* the aqueous cleavage of the Ge-O bond of Ge(OH)3-OSiH3 (a cluster model of SiGe's oxide) by water, 4 further explicit waters, in pure water, associative path: PBE0-D3(BJ)/SMD//B3LYP-D4 (remark: this method missed its lab check) effective activation Gibbs energy at 25 °C (maximum rise above the lowest preceding minimum, reactants included) 49.0 kJ mol⁻¹, common logarithm of the transition-state theory (TST) rate per bond per second in pure water at 25 °C 4.2